First-principles data

1. amorphous-phase Al₃O₃N, one N2 molecule, at one cell's bottleneck, in a ring of 6 Al and 6 O atoms, centred 0.77 Å from the nearest atom of the undisturbed glass, closest contact N to Al 1.92 Å: rev-vdW-DF2 on r2SCAN+rVV10 geometries (remark: not checked against measurements; a learned potential made the glass; bonds of the glass change; for the intact gas, which may also react with the glass; a lower path may be missing) activation energy for permeation, from the gas phase to the top of the easiest path through the glass 4.61 eV, diffusion activation energy ED (maximum along the most favourable pathway through the glass, measured from the most stable site) 3.44 eV
2. sinoite (disilicon dinitride oxide), C_N-C_N complex, ground-state configuration in each charge state: r²SCAN (remark: not checked against measurements) (0/-) defect level above the top of the valence band 1.82 eV, d(ET − EV)/dp, 0/-1 level 20 meV/GPa, d(EC − ET)/dp, 0/-1 level 47 meV/GPa